ωB97X-D3(BJ) run on gaseous TeO(OH), name: hydroxooxotellurium finished: center-to-ligand d_min(Te–O) = 1.791 Å, maximum centre-to-ligand Te–O distance = 1.939 Å, bond angle ∠(O–Te–O) = 102 deg
ωB97X-D3(BJ) run on gaseous TeO(OH)2, name: dihydroxooxotellurium finished: center-to-ligand d_min(Te–O) = 1.773 Å, maximum centre-to-ligand Te–O distance = 1.920 Å, smallest oxygen–tellurium–oxygen angle = 98 deg, widest O–Te–O angle = 101 deg